YNiB2 [Pnma] by r²SCAN => formation energy -0.49 eV per atom
ordered Hf$_{0.5}$Zr$_{0.5}$Cu [P1], (001) face by r²SCAN => surface energy 1.77 J/m²
RbBiO2 [C2/c] by r²SCAN+rVV10 => magnetic moment 0.00 μB per atom
DyMoO$_3$ [Pnma] by r²SCAN+U => density 8.26 g/cm³, energy above competing phases -30 meV/atom
zinc-blende GaP [F-43m], temperature: 300, bands: hse06, carriers: holes, doping: 19 by r²SCAN's bands fitted to HSE06's (with spin-orbit coupling) => band gap of the bands used, in HSE06 with spin-orbit coupling 2.23 eV
As$_2$BaBe$_8$P$_4$ [I$\bar{4}$m2] by Boltzmann equation in r²SCAN+rVV10 (remark: without scattering by electrons) => ratio of the lattice thermal conductivity in r2SCAN with dispersion forces at 300 K in the best direction to that in the worst 3.8, lattice thermal conductivity in r2SCAN with dispersion forces at 300 K in the worst direction 2.63 W/(m K), mean lattice thermal conductivity at 300 K by the Boltzmann equation in r2SCAN 7.46 W/(m K)
ErInO$_3$ [R3c] by r²SCAN => density 8.21 g/cm³, energy above competing phases 46 meV/atom
rubidium tetrabromozincate [P2$_1$/m] by r²SCAN+rVV10 => magnetic moment 0.00 μB per atom
CuOTl [I4/mmm] by r²SCAN+U => magnetic moment 0.00 μB per atom
CsS$_6$Sn$_4$Tl$_3$ [P2$_1$] by r²SCAN+rVV10 => density 5.75 g/cm³, energy above competing phases 12 meV/atom, cohesive energy 3.47 eV/atom
AuBi$_8$Hf$_4$Rh$_9$Sn$_2$Zr$_6$ [P$\bar{4}$], temperature: 900, bands: hse06, carriers: electrons, doping: 19 by AMSET without the carriers' screening of phonons (r²SCAN's bands fitted to HSE06's, with spin-orbit coupling) => mobility of electrons at 900 K by AMSET 9 cm²/(V s), mobility of electrons at 900 K by AMSET along the second-best axis 9 cm²/(V s), share of polar phonons in the pure crystal's scattering of electrons at 900 K 95 %, rate at which polar phonons scatter electrons in the pure crystal at 900 K 100.2 per ps, mobility with 10¹⁹ electrons per cm³ at 900 K by AMSET 8 cm²/(V s), conductivity with 10¹⁹ electrons per cm³ at 900 K by AMSET 13 S/cm
C$_3$Cr$_4$N [P$\bar{6}$m2], (21$\bar{3}$1) face, ISPIN = 1 by r²SCAN => surface energy 3.54 J/m²
GaN$_2$Ti$_3$ [P6$_3$/mmc], (10$\bar{1}$1) face by r²SCAN => surface energy 1.89 J/m²
HgIn$_2$Te$_4$ [P$\bar{4}$2m] by HSE06 => computed band gap 1.40 eV; vs measured: HgIn2Te4 (defect chalcopyrite, I-4): band gap = 0.86 eV (298 K, structure assignment uncertain)
Lu4SiAsSe2 [P2/m], spin-orbit: if heavy by the Boltzmann equation for a metal (on r²SCAN's electron-phonon coupling, with PBEsol's spin-orbit correction) => phonon-limited resistivity at 300 K in r2SCAN, with any correction for spin-orbit coupling 17.28 μΩ cm, phonon-limited resistivity at 300 K along the best direction in r2SCAN, with any correction for spin-orbit coupling 16.78 μΩ cm, ratio of the highest to the lowest resistivity by direction in r2SCAN, with any correction for spin-orbit coupling 1.08, mean free path of electrons at 300 K in r2SCAN, with any correction for spin-orbit coupling 14.7 nm, Drude lifetime of the electrons at 300 K 17.6 fs, resistivity at 300 K of a square wire 8 nm wide in r2SCAN, with any correction for spin-orbit coupling 49.0 μΩ cm
BaGeSi [P3m1] by DD-RSH-CAM with spin-orbit coupling => computed band gap 0.69 eV